Computed values

| crystal | system | functional | l = 1 component of the spin population in the atom's PAW sphere [electrons] |
|---|---|---|---|
| corundum (aluminum(III) oxide) | pair made of a carbon-on-aluminum substitution and a carbon-on-aluminum substitution, charge +3, spin 1/2, about C1 symmetry, nucleus: O with 3 Al at 1.80 to 1.84 Å, 2.63 Å from the atom with the most spin | HSE | 0.024 |